Calculated properties

Calculations on the neutral point defect Vac_Pt in PtSnSe4 in P-3m1, trigonal (simulation box of 48 atoms) with r²SCAN+D3(BJ)-ATM yield a computed energy gap between occupied and unoccupied states of 0.000 eV. Calculations on the point defect Ti_In (site 2 of 2) in In3Te4 in R-3m, rhombohedral (site fraction 1/12) with rev-vdW-DF2 (remark: doubtful: it includes the strain energy of another functional's geometry) yield a substitution energy of -0.73 eV. Calculations on Al5Ga2P5As2 in Cm, monoclinic with HSE06 yield a computed largest Eg near the Fermi energy of 2.081 eV and a computed energy gap between occupied and unoccupied states of 2.081 eV. With PBEsol, we obtain for Fe3W2Si in P63/mmc, hexagonal an isotropic aggregate VS of 3.252 km/s and a Debye temperature from elastic constants of 471.5 K. Calculations on BiSb3S2Se2Te2 in Pm, monoclinic with r²SCAN+D3(BJ) yield a volume per atom of 28.7 Å^3/atom. Calculations on the (010) arsenopyrite-type FeAsSe surface (5.8 Å thick layer) with PBEsol yield an IP of 4.83 eV. With TASK, we obtain for the neutral point defect Vac_H (site 3 of 5) in InNH5OF4 in P-1, triclinic (simulation box of 24 atoms) a net spin magnetization integrated over the cell of 1 μB and a largest single-site spin moment (m_max) of 0.689 μB. With DD-RSH-CAM, we obtain for the point defect Ga_Hg (5-fold site) in mercury(II) tellurite in P-1, triclinic (site fraction 1/8) a computed largest Eg near the Fermi energy of 1.870 eV, a computed energy gap between occupied and unoccupied states of 1.679 eV, a net spin magnetization integrated over the cell of 1 μB and a largest single-site spin moment (m_max) of 0.183 μB. With r2SCAN, we obtain for As substituting for O (next to 1 Cu) in a sheet of Sn3CuO4 (6.25% As) (remark: doubtful) an E_vac − EF of 4.91 eV. Calculations on the neutral point defect Vac_Cd (site 2 of 2) in BiCd2YO6 in R3, rhombohedral (supercell size: 30 atoms, reference: pure elements) with MACE-MPA-0 (machine-learned potential) yield a ΔEf of 4.68 eV. Calculations on cubic antiperovskite copper palladium nitride with r2SCAN yield a lattice parameter along the a axis of 3.844 Å. Calculations on Cs2YbCl4 in I4/mmm with HISS yield a computed minimum vertical band gap of 3.430 eV. With HSE06, we obtain for the point defect W_Nb in MoNb2Ti in Fm-3m, cubic (site fraction 1/32) a DOS near EF (about ±0.4 eV) of 1.177 states/eV per atom. Calculations on P substituting for Se (3-fold site) in Se2Cl in C2/m (1 in 24) with rVV10 yield a substitution energy of -0.03 eV. Calculations on Pd2SbTe3 in P-3, trigonal with MS-B86bl yield a DOS near EF (about ±0.4 eV) of 0.461 states/eV per atom. Calculations on the (110) NbZr2Hf2N5 surface in I4mm, tetragonal (9.0 Å thick layer) with HSE06 (remark: doubtful) yield an E_vac − EF of 2.10 eV. Calculations on the point defect Cd_Zn in ZnCu2Pd9 in P4/mmm, tetragonal (site fraction 1/4) with PBEsol yield a DOS near EF (about ±0.4 eV) of 0.908 states/eV per atom. With r2SCAN, we obtain for the (100) TaHf2Mg3N6 surface in C2/m, monoclinic (19.9 Å thick layer) an average nearest-neighbor distance of 2.161 Å, a distance between the top and bottom atomic planes of the slab of 17.79 Å and a shortest interatomic distance of 2.082 Å. Calculations on La3CSb in Pm-3m, cubic with MACE-MPA-0 (machine-learned potential) yield a GH of 24.57 GPa, a Hill Young's modulus EH of 64.38 GPa, an elastic stiffness coefficient c11 of 90.83 GPa, an elastic stiffness coefficient c12 of 39.39 GPa, an elastic stiffness coefficient c44 of 23.83 GPa and a VRH Poisson's ratio of 0.310. With MS1, we obtain for the neutral point defect Vac_O in SrB2MnO6 in R-3, rhombohedral (simulation box of 40 atoms) a net spin magnetization integrated over the cell of 14 μB and a largest single-site spin moment (m_max) of 3.675 μB. Calculations on Ga2CuPdBa in P4/nmm, tetragonal with PBEsol yield a softest optical mode frequency at q = 0 (negative if unstable) of 64.98 cm-1. With PBEsol, we obtain for BaPd3O4 in Pm-3n a volume per atom of 13.0 Å^3/atom. With PBEsol, we obtain for the (110) Au8Pd surface in I4/mmm, tetragonal (6.1 Å thick layer) (remark: doubtful) an E_vac − EF of 5.28 eV. Calculations on GaHg2LiTe4 in I-42m, tetragonal with PBEsol yield a lattice parameter along the a axis of 6.433 Å, a c of 12.34 Å, a density of 6.425 g/cm3, an average nearest-neighbor distance of 2.690 Å and an average bond length from Hg to its 4 closest atoms of 2.814 Å. Calculations on GaIn3PdSr in Cm, monoclinic with PET-OMat-S (machine-learned potential) yield a GH of 22.32 GPa, a Hill Young's modulus EH of 58.22 GPa, an ω_max(Γ) of the simulation cell of 180.6 cm-1, a mixing energy relative to SrPdIn4 and SrPdGa4 in the Cmcm structure of 5.457 meV/atom, a VRH Poisson's ratio of 0.304 and a polycrystalline longitudinal sound velocity of 3.379 km/s. Calculations on the (100) SnCuAg surface in I4/mmm, tetragonal (4.1 Å thick layer) with PBEsol yield an E_vac − EF of 4.34 eV. Calculations on the (100) Hg2BeTe3 surface in Cmc21, orthorhombic (6.5 Å thick layer) with HISS yield an IP of 5.82 eV. Calculations on the point defect Ag_Mg in HgCd2MgS4 in I-42m, tetragonal (site fraction 1/4) with r2SCAN yield a substitution energy of 3.88 eV. With BEEF-vdW, we obtain for χ-Co3W a DOS near EF (about ±0.4 eV) of 0.790 states/eV per atom, a near-EF spin polarization of -7.70 % and a largest single-site spin moment (m_max) of 0.377 μB. With BEEF-vdW, we obtain for the point defect Sn_Ga (next to 8 Ga and 4 Hf) in Ga5HfMg2 in C2/m, monoclinic (site fraction 1/20) (remark: doubtful: it includes the strain energy of another functional's geometry) a substitution energy of 0.67 eV. With r2SCAN, we obtain for NaAg2AsO4 in I-42m a lattice parameter along the a axis of 4.893 Å and a c of 10.05 Å. Calculations on the point defect Al_Zn (site 1 of 2) in SnZn2GeN4 in I-4, tetragonal (site fraction 1/8) with r2SCAN yield a lattice parameter along the a axis of 4.657 Å, a c of 9.169 Å, a mean dopant–neighbour distance over the 4 closest atoms of 1.911 Å and an atomic volume change ΔΩ/Ω0 of 0.127 %.